Task: estimate the HSE06 result for ZrIr4Zn2Ge (space group P4/mmm, tetragonal).
Answer: computed band gap 0.0 eV

Task: estimate the HSE06 result for La2CuFeO6 (space group P21/c, monoclinic).
Answer: computed band gap 1.4 eV

Task: estimate the HSE06 result for Cs2RbScBr6 (space group Pmmn, orthorhombic).
Answer: computed band gap 4.7 eV

Task: estimate the r2SCAN result for Y4RhAg (space group F-43m, cubic).
Answer: computed band gap 0.0 eV

Q: What does HSE06 give for TaCo5 (space group Cmmm, orthorhombic)?
A: The computed band gap is 0.0 eV.

Q: What does r2SCAN give for CoPd5Te (space group P4/mmm)?
A: The computed band gap is 0.0 eV.

Task: estimate the HSE06 result for Cs2CeNp2S6 (space group C2/m, monoclinic).
Answer: computed band gap 1.7 eV

Q: What does r2SCAN give for CuRhO3 (space group Cmmm, orthorhombic)?
A: The computed band gap is 0.0 eV.